formula & symmetry & functional & remark & result \\
\hline
tetragonal BSi2Sb & I-42d & SevenNet-0 (machine-learned potential) & - & Hill shear modulus 17.58 GPa; Hill-averaged Young's modulus 49.11 GPa; elastic modulus C11 95.02 GPa; elastic modulus C12 69.20 GPa; elastic modulus C13 71.42 GPa; elastic modulus C33 98.38 GPa \\
tetragonal strontium titanium nickel arsenide SrTiNiAs2 & I-4m2 & PET-OMat-S (machine-learned potential) & - & Hill shear modulus 28.47 GPa; Hill-averaged Young's modulus 74.47 GPa; elastic modulus C11 113.2 GPa; elastic modulus C12 45.71 GPa; elastic modulus C13 46.47 GPa; elastic modulus C33 83.47 GPa \\
Ta4Nb3 & P6/mmm & hybrid DFT (HSE06) & - & Hill shear modulus 48.83 GPa; Hill-averaged Young's modulus 135.2 GPa; elastic modulus C11 252.3 GPa; elastic modulus C12 161.8 GPa; elastic modulus C13 154.6 GPa; elastic modulus C33 315.9 GPa \\
rhombohedral MgGeS2 & R-3m & PET-OMat-S (machine-learned potential) & - & Hill shear modulus 42.96 GPa; Hill-averaged Young's modulus 106.0 GPa; elastic modulus C11 120.2 GPa; elastic modulus C12 35.62 GPa; elastic modulus C13 42.62 GPa; elastic modulus C33 116.0 GPa \\
tetragonal V-Mo-Ir compound V2MoIr & P4/mmm & MACE-MPA-0 (machine-learned potential) & - & Hill shear modulus 93.22 GPa; Hill-averaged Young's modulus 247.5 GPa; elastic modulus C11 365.3 GPa; elastic modulus C12 149.5 GPa; elastic modulus C13 194.3 GPa; elastic modulus C33 345.4 GPa \\
Ti6Zn2As & P-62m & PET-OMAD-S (machine-learned potential) & - & Hill shear modulus 51.74 GPa; Hill-averaged Young's modulus 135.5 GPa; elastic modulus C11 185.2 GPa; elastic modulus C12 76.60 GPa; elastic modulus C13 99.94 GPa; elastic modulus C33 145.3 GPa \\
Ta2Nb2As5P3 & P1 & DFT (PBEsol) & - & Hill shear modulus 105.3 GPa; Hill-averaged Young's modulus 256.5 GPa; maximum zone-centre phonon frequency ω_max of the modelled cell 359.9 cm^-1; energy relative to the composition-weighted average of TaNbAs4 and TaNbP4 in their Cm forms 20.82 meV atom⁻¹; Poisson's ratio (Hill) 0.218; polycrystalline longitudinal sound velocity 5.929 km/s \\
tetragonal LaTi2Si2N & I4/mmm & SevenNet-l3i5 (machine-learned potential) & - & Hill shear modulus 37.96 GPa; Hill-averaged Young's modulus 103.3 GPa; elastic modulus C11 132.1 GPa; elastic modulus C12 114.3 GPa; elastic modulus C13 92.67 GPa; elastic modulus C33 295.6 GPa \\
rhombohedral mercury gallium bismuth selenide HgGa4Bi4Se & R3m & PET-MAD-S 1.6 (machine-learned potential) & - & Hill shear modulus 21.83 GPa; Hill-averaged Young's modulus 55.99 GPa; elastic modulus C11 74.88 GPa; elastic modulus C12 27.06 GPa; elastic modulus C13 23.84 GPa; elastic modulus C33 87.10 GPa \\
rhombohedral tantalum zirconium molybdenum phosphide TaZrMoP3 & R3 & DFT (PBEsol) & - & Hill shear modulus 123.1 GPa; Hill-averaged Young's modulus 304.6 GPa; elastic modulus C11 283.1 GPa; elastic modulus C12 106.0 GPa; elastic modulus C13 149.4 GPa; elastic modulus C33 410.3 GPa \\
BaSnPbO3 & Cc & MACE-MPA-0 (machine-learned potential) & - & Hill shear modulus 15.38 GPa; Hill-averaged Young's modulus 39.30 GPa; maximum zone-centre phonon frequency ω_max of the modelled cell 510.1 cm^-1; energy relative to the composition-weighted average of BaSn2O3 and BaPb2O3 in their C2/c forms -17.31 meV atom⁻¹; Poisson's ratio (Hill) 0.277; polycrystalline longitudinal sound velocity 2.829 km/s \\
trigonal strontium calcium oxide Sr2CaO3 & P-3m1 & PET-OMat-S (machine-learned potential) & - & Hill shear modulus 58.17 GPa; Hill-averaged Young's modulus 143.2 GPa; elastic modulus C11 163.3 GPa; elastic modulus C12 51.39 GPa; elastic modulus C13 49.90 GPa; elastic modulus C33 170.3 GPa \\
cubic Sc-Ir-In compound ScIr2In & Fm-3m & DFT (LDA) & doubtful: differences from other cells or methods may come from unequal k-meshes, smearings or other settings & Hill shear modulus 71.56 GPa; Hill-averaged Young's modulus 192.8 GPa; elastic modulus C11 253.9 GPa; elastic modulus C12 189.2 GPa \\
tetragonal Ba2Cd2P2O & I4/mmm & MACE-MPA-0 (machine-learned potential) & - & Hill shear modulus 22.32 GPa; Hill-averaged Young's modulus 59.51 GPa; elastic modulus C11 92.83 GPa; elastic modulus C12 62.72 GPa; elastic modulus C13 30.20 GPa; elastic modulus C33 104.7 GPa \\
monoclinic Zn3SiGe2P6 & C2 & PET-MAD-S 1.6+D3(BJ) (machine-learned potential) & - & Hill shear modulus 49.45 GPa; Hill-averaged Young's modulus 123.1 GPa; maximum zone-centre phonon frequency ω_max of the modelled cell 454.9 cm^-1; energy relative to the composition-weighted average of ZnGeP2 and ZnSiP2 in their P-4m2 forms -0.924 meV atom⁻¹; Poisson's ratio (Hill) 0.244; polycrystalline longitudinal sound velocity 6.057 km/s \\
In5N4Sb & R3m & MACE-MPA-0 (machine-learned potential) & - & Hill shear modulus 20.81 GPa; Hill-averaged Young's modulus 55.12 GPa; elastic modulus C11 118.5 GPa; elastic modulus C12 59.68 GPa; elastic modulus C13 17.35 GPa; elastic modulus C33 73.87 GPa \\
trigonal scandium yttrium aluminum nitride ScYAlN3 & P-3m1 & DFT (PBEsol) & - & Hill shear modulus 122.9 GPa; Hill-averaged Young's modulus 306.7 GPa; elastic modulus C11 371.9 GPa; elastic modulus C12 130.6 GPa; elastic modulus C13 97.91 GPa \\
rhombohedral lead cadmium selenide PbCd5Se6 & R3 & SevenNet-0 (machine-learned potential) & - & Hill shear modulus 8.66 GPa; Hill-averaged Young's modulus 24.18 GPa; elastic modulus C11 49.57 GPa; elastic modulus C12 32.71 GPa; elastic modulus C13 32.60 GPa; elastic modulus C33 54.52 GPa \\
rhombohedral Sc-La-Al compound Sc2LaAl9 & R-3m & PET-OMat-S (machine-learned potential) & - & Hill shear modulus 42.79 GPa; Hill-averaged Young's modulus 109.2 GPa; elastic modulus C11 137.1 GPa; elastic modulus C12 51.43 GPa; elastic modulus C13 50.49 GPa; elastic modulus C33 152.4 GPa \\
monoclinic silver zinc gallium selenide AgZnGaSe3 & Cm & DFT (PBEsol) & - & Hill shear modulus 21.72 GPa; Hill-averaged Young's modulus 58.29 GPa; Poisson's ratio (Hill) 0.342; polycrystalline longitudinal sound velocity 4.011 km/s; transverse acoustic velocity vT in polycrystalline form 1.968 km/s; Debye temperature ΘD from the average sound velocity 229.1 K \\
rhombohedral silver titanium fluoride Ag3TiF7 & R3m & DFT (PBEsol) & - & Hill shear modulus 14.78 GPa; Hill-averaged Young's modulus 41.55 GPa; elastic modulus C11 88.86 GPa; elastic modulus C12 57.44 GPa; elastic modulus C13 66.57 GPa \\
monoclinic barium strontium zinc oxide BaSr3Zn4O8 & Pm & DFT (PBEsol) & - & Hill shear modulus 50.72 GPa; Hill-averaged Young's modulus 130.6 GPa; maximum zone-centre phonon frequency ω_max of the modelled cell 646.0 cm^-1; energy relative to the composition-weighted average of SrZnO2 and BaZnO2 in their Pnma forms 8.336 meV atom⁻¹; Poisson's ratio (Hill) 0.287; polycrystalline longitudinal sound velocity 5.378 km/s \\
YRhC2 & Amm2 & PET-MAD-S 1.6 (machine-learned potential) & - & Hill shear modulus 81.96 GPa; Hill-averaged Young's modulus 211.5 GPa; Poisson's ratio (Hill) 0.290; polycrystalline longitudinal sound velocity 6.415 km/s; transverse acoustic velocity vT in polycrystalline form 3.486 km/s; Debye temperature ΘD from the average sound velocity 488.9 K \\
Zr2PdNiCu2In2 & P-4m2 & MACE-MPA-0 (machine-learned potential) & - & Hill shear modulus 49.78 GPa; Hill-averaged Young's modulus 131.8 GPa; elastic modulus C11 208.1 GPa; elastic modulus C12 56.56 GPa; elastic modulus C13 107.6 GPa; elastic modulus C33 160.9 GPa \\